Simulation summary

## amorphous InGaZnO4 (cooled at 3 K/ps), O atom (neighbours Ga at 1.83 Å (which has 4 O), Zn at 1.98 Å (4 O), Zn at 2.04 Å (5 O), In at 2.63 Å (6 O)), defect-free, quenched sample 8, 1 eV broadening, energy scale calibrated to ZnO's measured peak
r2SCAN with a full core hole results
remark: not checked against measurements; a learned potential made the glass
peak cross-section of the O K-edge absorption (1st of 2 peaks): 1.11 Mb
peak cross-section of the O K-edge absorption (2nd of 2 peaks): 1.02 Mb

## amorphous Ga-Zn-O with Ga:Zn = 1:5, O atom (neighbours Ga at 1.88 Å (which has 4 O), Zn at 1.97 Å (4 O), Zn at 2.01 Å (3 O), Zn at 2.03 Å (4 O); 3.19 Å from the defect) at an O vacancy (charge +2; the missing O was bonded to 2 Ga and 1 Zn; nearest metals Zn at 2.3 Å, Ga at 2.9 Å, Ga at 2.9 Å, Zn at 3.0 Å and Zn at 3.2 Å), 1 eV broadening, energy scale calibrated to ZnO's measured peak
LAK with a full core hole on r2SCAN geometries results
remark: not checked against measurements; a learned potential made the glass; includes a lasting rearrangement of the glass
peak cross-section of the O K-edge absorption (1st of 3 peaks): 0.99 Mb
peak cross-section of the O K-edge absorption (2nd of 3 peaks): 0.74 Mb
peak cross-section of the O K-edge absorption (3rd of 3 peaks): 0.73 Mb

## amorphous Ga-Zn-O with Ga:Zn = 2:1, O atom (of a hydroxyl; neighbours Ga at 1.85 Å (which has 4 O), Ga at 1.87 Å (4 O); H at 1.053 Å; 1.05 Å from the defect) at interstitial H (charge +1; as a hydroxyl; nearest metals Ga at 2.2 Å, Ga at 2.4 Å, Ga at 2.6 Å, Ga at 3.1 Å and Zn at 3.3 Å), 1 eV broadening, energy scale calibrated to ZnO's measured peak
r2SCAN with a full core hole results
remark: not checked against measurements; a learned potential made the glass
peak cross-section of the O K-edge absorption (1st of 2 peaks): 0.94 Mb
peak cross-section of the O K-edge absorption (2nd of 2 peaks): 1.59 Mb

## amorphous In-Zn-O with In:Zn = 2:1, O atom (neighbours Zn at 1.92 Å (which has 4 O), In at 2.07 Å (5 O), In at 2.10 Å (6 O), In at 2.42 Å (6 O); 1.86 Å from the defect) at an O vacancy (charge +2; the missing O was bonded to 3 In and 1 Zn; nearest metals Zn at 1.9 Å, In at 2.3 Å, In at 2.6 Å, In at 2.7 Å and In at 3.2 Å), 1 eV broadening, energy scale calibrated to ZnO's measured peak
r2SCAN with half a core hole results
remark: not checked against measurements; a learned potential made the glass
peak cross-section of the O K-edge absorption (1st of 3 peaks): 1.28 Mb
peak cross-section of the O K-edge absorption (2nd of 3 peaks): 0.79 Mb
peak cross-section of the O K-edge absorption (3rd of 3 peaks): 0.50 Mb

## amorphous In-Ga-Zn oxide (In:Ga:Zn = 1:4:1), O atom (neighbours Ga at 1.95 Å (which has 5 O), Ga at 1.99 Å (5 O), Ga at 2.01 Å (5 O), Ga at 2.08 Å (6 O)), defect-free, quenched sample 2, 1 eV broadening, energy scale calibrated to ZnO's measured peak
LAK with a full core hole on r2SCAN geometries results
remark: not checked against measurements; a learned potential made the glass
peak cross-section of the O K-edge absorption (1st of 2 peaks): 1.64 Mb
peak cross-section of the O K-edge absorption (2nd of 2 peaks): 0.80 Mb

## amorphous In-Ga-Zn oxide (In:Ga:Zn = 1:3:6), O atom (neighbours Ga at 1.85 Å (which has 4 O), Zn at 1.97 Å (3 O), Zn at 2.04 Å (5 O), Zn at 2.21 Å (4 O); 2.92 Å from the defect) at an O vacancy (charge 0; the missing O was bonded to 1 Ga and 3 Zn; nearest metals Ga at 1.6 Å, Zn at 1.6 Å, Zn at 2.1 Å, Zn at 2.4 Å and Ga at 3.4 Å), 1 eV broadening, energy scale calibrated to ZnO's measured peak
LAK with a full core hole on r2SCAN geometries results
remark: not checked against measurements; a learned potential made the glass
peak cross-section of the O K-edge absorption (1st of 4 peaks): 0.89 Mb
peak cross-section of the O K-edge absorption (2nd of 4 peaks): 0.78 Mb
peak cross-section of the O K-edge absorption (3rd of 4 peaks): 0.54 Mb
peak cross-section of the O K-edge absorption (4th of 4 peaks): 0.43 Mb

## amorphous In-Zn-O with In:Zn = 1:2, O atom (neighbours Zn at 1.97 Å (which has 4 O), Zn at 2.03 Å (4 O), In at 2.05 Å (4 O), Zn at 2.05 Å (4 O)), defect-free, quenched sample 5, 1 eV broadening, energy scale calibrated to ZnO's measured peak
r2SCAN with half a core hole results
remark: not checked against measurements; a learned potential made the glass
peak cross-section of the O K-edge absorption (1st of 2 peaks): 1.01 Mb
peak cross-section of the O K-edge absorption (2nd of 2 peaks): 0.94 Mb

## amorphous In-Ga-O with In:Ga = 3:1, O atom (neighbours In at 2.06 Å (which has 5 O), In at 2.14 Å (5 O), In at 2.36 Å (6 O), In at 2.42 Å (6 O); 3.62 Å from the defect) at an O vacancy (charge +2; the missing O was bonded to 4 In; nearest metals In at 2.1 Å, In at 2.2 Å, In at 2.4 Å, In at 2.6 Å and In at 3.5 Å), 1 eV broadening, energy scale calibrated to ZnO's measured peak
LAK with a full core hole on r2SCAN geometries results
remark: not checked against measurements; a learned potential made the glass; the structure isn't a minimum in HSE06
peak cross-section of the O K-edge absorption (1st of 4 peaks): 1.15 Mb
peak cross-section of the O K-edge absorption (2nd of 4 peaks): 0.68 Mb
peak cross-section of the O K-edge absorption (3rd of 4 peaks): 0.60 Mb
peak cross-section of the O K-edge absorption (4th of 4 peaks): 0.41 Mb

## amorphous 3:2:1 indium-gallium-zinc oxide, O atom (neighbours Ga at 1.82 Å (which has 5 O), Zn at 1.91 Å (4 O), Zn at 1.93 Å (5 O)), defect-free, quenched sample 4, 1 eV broadening, energy scale calibrated to ZnO's measured peak
r2SCAN with a full core hole results
remark: not checked against measurements; a learned potential made the glass
peak cross-section of the O K-edge absorption (1st of 3 peaks): 1.27 Mb
peak cross-section of the O K-edge absorption (2nd of 3 peaks): 0.70 Mb
peak cross-section of the O K-edge absorption (3rd of 3 peaks): 0.38 Mb

## amorphous Ga-Zn oxide (Ga:Zn = 1:2), O atom (neighbours Ga at 1.83 Å (which has 4 O), Zn at 1.90 Å (4 O), Zn at 1.96 Å (5 O)), defect-free, quenched sample 3, 1 eV broadening, energy scale calibrated to ZnO's measured peak
r2SCAN with a full core hole results
remark: not checked against measurements; a learned potential made the glass
peak cross-section of the O K-edge absorption (1st of 3 peaks): 1.20 Mb
peak cross-section of the O K-edge absorption (2nd of 3 peaks): 1.13 Mb
peak cross-section of the O K-edge absorption (3rd of 3 peaks): 0.52 Mb